Computed values

At the transition-state theory on r2SCAN+rVV10 level, the reaction MoO2(acac)2 → C10H13MoO6* + H* (by C-H scission, on the surface's metal atoms; MoO2(acac)2 = bis(acetylacetonato)dioxomolybdenum) at a full inhibitor layer of aniline (bound by aniline → C6H6N* + ½ H2; 4.5 per nm²) on pristine (100) surface of TiN (10 Pa gas pressure, 1.78 nm² cell) (remark: not checked against measurements; from a constrained structure, not a true saddle; its electronic state is in doubt; with estimated vibrations) shows an Arrhenius activation energy at 250 °C, relative to the adsorbed state of 3.39 eV, a log10(A / s⁻¹) for the reaction from the adsorbed state at 250 °C of 9.0, a log10 of the rate constant from the adsorbed state in s⁻¹ at 250 °C of -23.7 and a log10 of the reaction probability at 250 °C of -36.7.
At the r2SCAN+rVV10 level, 1-octanethiol adsorbed on amorphous HfO2 with 6.7 OH per nm² (2.39 nm² cell) (remark: one patch of a glass that a learned potential made) shows a shift in the slab cell's dipole moment caused by adsorption (positive end towards vacuum counted as positive) of 0.22 e Å, a shift in the adsorption energy due to zero-point vibrations of 0.05 eV and an adsorption entropy from harmonic vibrational frequencies at 250 °C and 1 bar of -219 J/(mol K).
At the r2SCAN+rVV10 level, the reaction Hf(NMe2)4 → Hf(NMe2)3* + NMe2* (Hf(NMe2)4 = tetrakis(dimethylamido)hafnium) at a full inhibitor layer of CF3C2H4SH (bound by CF3C2H4SH → C3H4SF3* + ½ H2; 6.1 per nm²), less one molecule per cell, on clean (110) surface of tungsten (1.48 nm² periodic slab model) (remark: not checked against measurements; a surface atom is drawn up, over an unknown barrier; from a constrained structure, not a true saddle; the reference layer relaxed to a lower form) shows a saddle-point energy relative to the isolated reactants of 4.31 eV, an ETS − EIS, with the adsorbed state as initial state (IS) of 4.94 eV and a transition-state energy difference between the inhibited and uninhibited surfaces (inhibited − uninhibited, each at its best site) of 7.90 eV.
According to optB88-vdW//r2SCAN+rVV10, the reaction Mo(CO)6 → Mo(CO)5* + CO* at a full inhibitor layer of octylphosphonic acid (bound by OctPO3H2 → PC8H18O3* + ½ H2; 5.9 per nm²), less one molecule per cell, on clean (110) surface of molybdenum (1.54 nm² periodic slab model) (remark: not checked against measurements; other bonds change too; the inhibitors move aside, over an unknown barrier; the reference layer relaxed to a lower form; the top may be a constrained point on the way into the layer) has a saddle-point energy relative to the isolated reactants of 4.27 eV and a transition-state energy difference between the inhibited and uninhibited surfaces (inhibited − uninhibited, each at its best site) of 8.59 eV.